| Formula | Symmetry | Case | Method | Remark | Result | experiment |
|---|---|---|---|---|---|---|
| orthorhombic AuMgRb₂As | Cmcm, #63 | - | r²SCAN | - | calculated density 4.91 g/cm^3; energy relative to competing phases 10 meV atom⁻¹; atomization energy per atom 2.51 eV atom⁻¹ | - |
| MnFeSb | P4/nmm | - | r²SCAN | - | calculated electronic band gap 0.00 eV | - |
| SrSiO3 | C2/c | - | r²SCAN | - | calculated density 3.94 g/cm^3; atomization energy per atom 6.19 eV atom⁻¹ | SrSiO3 (monoclinic, C2/c): density = 3.65 g/cm³ |
| BGO (BGO) | - | neutral vacant oxygen site, at the O-rich extreme | HSE06 | - | E_f 3.39 eV | - |
| tetragonal PtNi₂Ti | P4/mmm, #123 | - | r²SCAN | - | calculated density 11.79 g/cm^3; energy relative to competing phases -15 meV atom⁻¹; atomization energy per atom 5.58 eV atom⁻¹; Fermi-level density of states 0.18 per eV per atom | - |
| monoclinic GaZnLuO₄ | P2/m, #10 | - | HSE06 | - | average volume per atom 12.0 Å³/atom | - |
| ScGeTe3 | R-3 | - | vdW-DF3-opt2 | - | calculated density 5.46 g/cm^3; energy relative to competing phases 22 meV atom⁻¹ | - |
| cubic SnMg₁₅Te₁₆ | I4̄3m, #217 | - | r²SCAN | - | shear elastic modulus 10 GPa; modulus of elasticity in tension 28 GPa | - |
| rhombohedral In₃₁Ca₁₅LiGeO₆₄ | R3m, #160 | - | r²SCAN | - | magnetization M 0.00 Bohr magnetons per atom | - |
| tetragonal ordered Mg₀.₅Zn₀.₅BeTe₂ | I4̄, #82 | - | r²SCAN | - | calculated density 4.82 g/cm^3; energy relative to competing phases 30 meV atom⁻¹; atomization energy per atom 3.09 eV atom⁻¹ | - |
| orthorhombic BeOsSi | Ama2, #40 | (011) surface plane | r²SCAN | may be polar | surface energy per unit area 2.55 J/m^2 | - |
| tetragonal AlRbTe₂ | I4/mcm, #140 | - | r²SCAN | - | shear elastic modulus 13 GPa; modulus of elasticity in tension 31 GPa | - |